Computed values

rev-vdW-DF2 gives the band of the bend of CH bonded to two C and Hf (mixed with the bend of OH bonded to Si; skeletal bend at CH bonded to two C and Hf; the 5th highest in wavenumber of 5 such; 9 modes per cell) at the reacting site after the step O-Hf(C5H5)2Cl* + H2O → O-Hf(C5H5)2(OH)* + HCl (earlier: HfCp2Cl2 binds at O-H and loses Cl as HCl) on α-cristobalite SiO$_2$(101) slab bearing 4.9 single silanols (≡Si-OH) per square nanometer of surface (simulation cell of 1.6 nm²) (remark: such values missed their lab check in r2SCAN+rVV10; the product may have lower forms) an ω$_{harm}$ (intensity-weighted mean) of 815 cm^-1.
r2SCAN+rVV10 predicts that tin-doped tetragonal-phase ZrO$_2$ (P42/nmc), doping level 6.25% of cation sites (epitaxially strained to the (001) plane of the polar phase at 0% biaxial strain, in its own lowest-energy orientation, single Zr$_{30}$Sn$_2$O$_{64}$ SQS) has a mean Z* of Sn of 4.42 e, a mean Z* of Zr of 5.41 e and a mean Z* of O of -2.68 e.
PBEsol ΔSCF on r2SCAN geometries predicts that Sb$_{\mathrm{Ge}}$-As$_{\mathrm{Ge}}$ in Ge (at the measured lattice, charge 0, atom: As with 5 Ge at 2.43 to 3.14 Å, part of the defect) (remark: such values missed their lab check; one k-point can split like atoms by about 0.3 eV; less sure, as charge may have moved towards the hole) has an As 3d BE shift referenced to the arsenic-on-germanium defect with charge +1 of -1.09 eV.
TASK gives an O vacancy near the interface of HfO2 on Ga-terminated GaAs(001) (3.5 Å into the amorphous HfO2 from interface 2, the lower cation-terminated (001) face of GaAs against HfO2, at a site bonded to 2 Hf) (remark: one site in one model; one charge is only metastable; the same calculation in HSE06 missed its lab check) a trap energy E$_T$ − E$_V$ for the +1/0 transition, with respect to the GaAs valence band of 2.17 eV.
r2SCAN on HSE06 geometries predicts that Zr on Hf's site next to a vacancy of O in monoclinic HfO2 [P21/c] (charge -1, spin 1/2, on the O site with 4 Hf at a mean 2.20 Å, about C1 symmetry, nucleus: Hf with 6 O at 2.08 to 2.21 Å, 3.27 Å from the atom with the most spin) has a Voronoi spin population of the atom of 0.125 electrons.
r2SCAN gives interstitial C at the coincidence interface of C54 TiSi2(001) with N-terminated TiN(111) (one solute atom per 1.38 nm², matched at 7:19 surface cells, rotated by 4.2°, TiN strained by -3.1% and -3.6%, with a the shortest axis and c the longest) (remark: not checked against measurements; an idealized interface, with no sites tried inside the TiN; may depend strongly on the coverage; the host has moments that may be an artifact; the conductor would break within itself first; the fracture surfaces are metastable) an E$_{seg}$,FS (interstitial site in bulk TiSi$_2$, solute on the TiN fracture surface, negative if favourable) of -2.18 eV.
rev-vdW-DF2//r2SCAN+rVV10 gives acetylacetone (enol) adsorbed on AlN(10-10), with one F on each top Al and one H on each top N (molecular adsorbate, areal density 1.08 nm⁻²) (remark: not checked against measurements) an adsorbate binding energy E$_b$ (more negative = stronger binding) of -0.69 eV.
r2SCAN+rVV10 predicts that the etch step (*N)2(*NH)Hf(NH2) + HCl(g) → (*N)2(*NH)HfCl + NH3(g) (HCl replacing NH2; Hf in place of the reacting Si atom; the site also has a dative bond to *NH) on β-Si3N4(0001) with 6.0 NH2 and 6.0 NH per nm² (1.50 nm² cell) (remark: the saddle covers only a later part of the step; the saddle may be that of another motion; charges from the smooth valence density) has a Bader charge Q$_B$ (reacting Hf, TS) of 2.38 e, a Bader charge Q$_B$ (reacting N, TS) of -1.32 e, a Bader charge Q$_B$ (reacting Cl, TS) of -0.74 e and a Bader charge Q$_B$ (reacting H, TS) of 0.47 e.
r2SCAN+rVV10 gives wurtzite Zn0.67Mg0.33O with Sc on 8.33% of the cation sites and compensating vacancies on 4.17% of the cation sites (stress-free, one quasi-random Zn26Mg16Sc4O48 cell) a V/N$_{cation}$ of 23.43 Å^3, a unit-cell c/a ratio of 1.504 and a mean u parameter of 0.4117.
RPBE//r2SCAN+rVV10 predicts that the ligand transfer F* + SiI4 → I* + SiFI3, which hands I to a top Hf atom (originally bonded to 6 F) on HfF4(100) (1.52 nm² cell) (remark: not checked against measurements) has an adsorption energy of the reactant in the initial state, negative when bound of 0.50 eV, an energy of reaction from the isolated reactants to the adsorbed products, without desorption of 0.86 eV and an energy of reaction from isolated reactants to desorbed products, with the surface in its most stable structure found of 0.11 eV.
r2SCAN predicts that an extra Y atom in organosilicate low-k glass (SiCOH) with one methyl group bonded to each Si (defect charge +1, energetically preferred site of each cell, arithmetic mean over cells) (remark: the glass is a bond-switching model) has a Bader charge of Y of 2.30 e and a total magnetic moment of 0.0 Bohr magnetons.
PBEsol ΔSCF on r2SCAN+rVV10 geometries predicts that a surface S atom (bonded to Zn, and to Si of the adsorbate; accepting 2 H bonds from S; 0.1 Å below the adsorbate-free surface's top heavy atom) beside the adsorbed product of the step S-H* + SiH3(NiPr2) → S-SiH3* + HNiPr2 on cubic (zinc-blende) ZnS(110) with a 1:1 H$_2$S:top-layer Zn ratio, one third of the H$_2$S split to SH + H (θ = 0.82 nm⁻²) (remark: its lab check passed, but had no case like this; the surface is metastable, as it has a lower form; the product may have lower forms) has a S 2p3/2 core ionization energy (relative to the vacuum level of the surface with no adsorbate, calibrated using one experimental peak) of 166.40 eV and a S 2p3/2 core-level shift with respect to the substrate line of -0.08 eV.
TASK gives interstitial O atom in the vicinity of the a-HfO$_2$/a-InGaZn$_4$O$_7$ interface (within the a-InGaZn$_4$O$_7$ film, 5.1 Å away from interface no. 2, (2 Ga, 2 Zn)-coordinated at net charge 0, (2 Ga, 2 Zn)-coordinated at net charge -2) (remark: one site in one model; a metastable level in HSE06; the glass itself may hold the carrier; the defect moves or rebonds away from this site; the same calculation in HSE06 missed its lab check) a (0/-1) charge transition level above the a-InGaZn$_4$O$_7$ VBM of 0.84 eV and a (-1/-2) charge transition level above the a-InGaZn$_4$O$_7$ VBM of 0.48 eV.
PBEsol ΔSCF on r2SCAN+rVV10 geometries gives an O atom (bonded to C; one of 3 alike) of intact adsorbed W(CO)6 on bare Co(0001) slab (θ = 1.19 nm⁻²) (remark: its lab check passed, but had no case like this; at best metastable, as a reacted form is lower; a charge-transfer final state, so the main line may lie higher) a BE(O 1s) relative to the Fermi edge with single-line experimental calibration of 532.33 eV.
r2SCAN gives diffusion of the interstitial F along the (112)[1-10] symmetric tilt grain boundary in C11b WSi2 (remark: not checked against measurements) a segregation energy referenced to the identical defect in bulk WSi$_2$ (negative values favor segregation) of -3.24 eV.
r2SCAN on HSE06 geometries predicts that Vac$_{\mathrm{C}}$-S$_{\mathrm{C}}$ in C [Fd$\bar{3}$m] (charge -1, spin 1/2, about D3d symmetry, nucleus: C with 4 C at 1.54 to 1.55 Å, 3.18 Å from the atom with the most spin, mean of 6 alike) has a Voronoi spin population of the atom of 0.004 electrons.
r2SCAN-D4//ωB97X-D3(BJ) predicts that the gas-phase dissociative electron attachment e⁻ + SbH(tBu)2 → SbH(tBu) + tBu⁻ (remark: not checked against measurements) has a thermochemical threshold E$_{th}$(0 K) of 1.95 eV.
r2SCAN ΔSCF on r2SCAN+rVV10 geometries predicts that a C atom (in C4H10N; bonded to 2 H, N and C; one of 2 alike) of reacted Hf(NEt2)4 (split into C12H30HfN3 (on O) and C4H10N (on Mo)) on Mo(110)-(2×1) with 0.5 ML of O in threefold hollow sites (θ = 0.55 nm⁻²) (remark: its lab check passed, but had no case like this; other products may be lower) has a BE(C 1s) relative to the Fermi edge with single-line experimental calibration of 285.14 eV.
r2SCAN+rVV10 gives HfO$_2$:Ce (Pca2₁, Ce on 12.5% of cation sites) ((111) layer, +2% biaxial strain, one quasi-random Hf$_{28}$Ce$_4$O$_{64}$ structure, lowest polarization-inversion path found with no constraint on the path, 32 formula units) (remark: not checked against measurements) an energy barrier for polarization reversal of 32.8 meV per formula unit.
rev-vdW-DF2 on r2SCAN+rVV10 geometries predicts that one NH3 molecule in amorphous SiOₓ with x = 1.5 (modelled as Si44O66) (at one cell's bottleneck, in a ring of 8 Si and 7 O atoms, centred 1.72 Å from the nearest atom of the undisturbed glass, closest contact H to O 1.90 Å) (remark: not checked against measurements; the glass is a bond-switching model; for the intact gas, which may also react with the glass) has an activation energy of permeability (peak of the lowest-barrier path across the glass, gas-phase reference) of 0.58 eV and a diffusion energy barrier ΔE$_{diff}$ (top of the easiest pathway through the glass, with the lowest-energy site as zero) of 1.19 eV.
HSE06 predicts that Sc$_{\mathrm{Al}}$ in alpha-Al$_2$O$_3$ [R$\bar{3}$c] (charge -1, spin 1/2, about C1 symmetry, nucleus: O with 3 Al at 1.81 to 1.95 Å and 1 Sc at 2.19 Å, 2.19 Å from the atom with the most spin, the highest in isotropic coupling's size of 3 such) has a smallest-magnitude principal value of the ¹⁷O hyperfine tensor of -5.87 MHz, an intermediate-magnitude principal value of the ¹⁷O hyperfine tensor of -6.32 MHz, an oxygen-17 hyperfine interaction tensor eigenvalue farthest from zero of -10.7 MHz and a core-polarization contribution to the ¹⁷O isotropic hyperfine coupling constant of 0.49 MHz.
r2SCAN ΔSCF on r2SCAN+rVV10 geometries predicts that a Cl atom (bonded to In, and to Ni of the surface) of intact adsorbed InCl3 on clean NiSi(010) surface (indexed in Pnma with b as the shortest axis) (θ = 0.89 nm⁻²) (remark: its lab check passed, but had no case like this; the thin slab distorts; the surface is metastable, as it has a lower form; partly dissociated, with a bond stretched by over 18%; at best metastable, as a reacted form is lower) has a BE(Cl 2p3/2) relative to the Fermi edge with single-line experimental calibration of 198.26 eV.
HSE06-D3(BJ)//r2SCAN+rVV10 gives the reaction In(NH2)3* → In vacancy + In(NH2)3(g) at a top In atom (originally bonded to 3 O and 3 F) on fluorinated bixbyite In2O3(111), with 3.4 F per nm² (1.78 nm² cell) (remark: not checked against measurements) an etch product desorption energy of 5.72 eV.
LAK on r2SCAN geometries gives bulk AlP (F-43m) in which 1.56% of the phosphorus sites are occupied by silicon (impurity density 3.8×10²⁰ cm⁻³) (neutral dopant in a -43m configuration, repeated periodically, cell clamped at the dopant-free r2SCAN lattice, SO coupling ignored) (remark: not checked against measurements) a calculated intrinsic band gap of the host material of 2.399 eV.
RPBE//rev-vdW-DF2 gives the reaction AlCpCl* → Al(Cp)* + Cl* on Al-terminated NiAl(100) (remark: this method puts whole depositions too far uphill; an adsorbate's ring lies on the surface, and has nearly left its metal) an energy change of the surface reaction, each species adsorbed on its own of -0.17 eV.
LC-ωPBE-D3(BJ)/SMD//B3LYP-D4 with no outer waters gives the reaction [Sn(OH)$_6$]²⁻ + C$_6$H$_6$O$_2$ ⇌ [Sn(C$_6$H$_4$O$_2$)(OH)$_4$]²⁻ + 2 H$_2$O in aqueous solution (ligand, in any protonation state: catecholate) (remark: not checked against measurements, and ωB97M-V/SMD's mean absolute error on binding constants is 9.3 log units) a log_10 K (25 °C) of 11.6.
r2SCAN+rVV10 predicts that the band of the Ir-H stretch of IrH bonded to 9 Ir and Si (one mode per cell) at the reacting site before the step SiH3* → SiH2* + H* (earlier: SiH4 dissociates at its bond to H) on bare iridium (111) substrate (simulation cell of 1.0 nm²) (remark: not checked against measurements; one H had left the Si atom beforehand, which the equation doesn't show) has an out-of-plane IR intensity per cell of 1.6 km/mol.
PBEsol on HSE06 geometries gives Ni$_{\mathrm{Ti}}$ in anatase (TiO$_2$) (charge +2, spin 1, about C2 symmetry, nucleus: O with 3 Ti at 1.91 to 2.00 Å, 2.72 Å from the atom with the most spin, mean of 2 alike) (remark: a lower, rearranged state exists) a Fermi contact hyperfine coupling a$_{iso}$ of ¹⁷O of -2.89 MHz, an anisotropic ¹⁷O hyperfine coupling constant b (A∥ = a + 2b) of -4.72 MHz, a ¹⁷O nuclear quadrupole coupling e²Qq/h of -1.11 MHz and a Voronoi spin population of the atom of 0.059 electrons.
HSE06 + transition-state theory with r2SCAN prefactors predicts that interstitial H in amorphous InGaZnO4 of low density (5.24 g/cm³) (remark: a learned potential made the glass; the activation energy is too high, to judge by measurements) has a standard deviation across samples of the Arrhenius activation energy of defect diffusion, charge state +1, 100 to 400 °C of 0.17 eV.
LDA predicts that wurtzite Al$_{0.75}$Sc$_{0.25}$N co-doped with Ca on 4.17% of cation sites and O on 4.17% of anion sites (σ = 0, Al$_{34}$Sc$_{12}$Ca$_2$N$_{46}$O$_2$ SQS (one configuration), homogeneous P reversal, wurtzite → h-BN-like → inverted wurtzite) (remark: not checked against measurements) has an energy barrier for polarization reversal of 83.9 meV per formula unit, a total energy change on polarization reversal with the dopant configuration frozen of 11.9 meV per formula unit and a spontaneous polarisation along c, taken as half the switched charge of 110.1 μC/cm2.
TASK gives N_i near the SiO$_2$/Si$_3$N$_4$ interface (5.9 Å deep in the amorphous Si$_3$N$_4$ measured from interface #1, number of Si bonds 3 for charge +1 e and 3 for charge -1 e) (remark: one site in one model; the same calculation in HSE06 missed its lab check) a (0/-1) charge transition level above the a-Si$_3$N$_4$ VBM of 1.03 eV.
ωB97X-D3(BJ) predicts that the ligand redistribution PtH(CH$_3$)(CO)$_2$(g) + SiH$_4$(g) → PtH$_2$(CO)$_2$(g) + SiH$_3$CH$_3$(g) has a new Pt–H bond length in the first product of 1.60 Å, a Mayer bond index for the Pt-H bond formed in the first product of 0.85, a q$_{Hirshfeld}$(Pt) in product 1 of 0.11 e, a r(Si–C) for the bond formed in the second product of 1.87 Å, a Mayer bond order (MBO) of the newly formed Si–C bond in the second product of 1.10 and a Hirshfeld charge on Si in the second product of 0.31 e.